LiMn6P4 in R-3m / DFT (PBE) / lattice constant a: 4.988 Å / lattice constant c: 18.22 Å
Pt2Si3 in P63/mmc / DFT (PBEsol) / density of states within about 0.2 eV of the Fermi level: 0.289 states/eV per atom
CrGeSeTe in R3m / MACE-MPA-0 (machine-learned potential) / lowest optical phonon at the zone centre (negative if imaginary): 62.99 cm⁻¹
HZO (HfZrO4) in P-4m2, -1.6% isotropic strain within the (110) plane / PET-OMAD-S (machine-learned potential) / volume: 10.7 Å³ per atom